HSE03 run on Cd2MgSSe2 (space group Imm2), (001) biaxial strain, ε∥ = -3.6%, ε⊥ = 0 finished: theoretical bandgap = 2.12 eV
PET-OMAD-S+D3(BJ) (machine-learned potential) run on β-cristobalite silica (space group Fd-3m), (110) biaxial strain, ε = -2% finished: elastic strain energy = 10.41 meV/atom, mean in-plane normal stress in the tension-positive convention = -4.917 GPa